Q: What does r2SCAN with half a core hole give for an O atom (neighbours Ga at 1.92 Å (which has 5 O), Zn at 1.97 Å (4 O), Zn at 2.06 Å (5 O), In at 2.18 Å (5 O)) in InGaZnO4 (amorphous) (quenched structure 8, no defects, broadening of 1 eV, energy axis shifted so the ZnO peak matches experiment) (remark: such values missed their lab check; a learned potential made the glass)?
A: The onset of the O K-edge absorption (where the cross-section reaches 0.25 Mb) is 532.39 eV, the centroid of the O K-edge absorption (over 528 to 548 eV) is 539.11 eV, the peak energy of the O K-edge absorption (1st of 3 peaks) is 535.4 eV, the peak energy of the O K-edge absorption (2nd of 3 peaks) is 541.9 eV and the peak energy of the O K-edge absorption (3rd of 3 peaks) is 545.7 eV.